Simulation summary

P-3m1 tin diselenide (0001) deposited on P21/c arsenic trisulfide (010)
functional: r2SCAN+rVV10
work of separation: 0.238 J/m²
shortest distance across: 3.31 Å
interface dipole: -0.0108 eV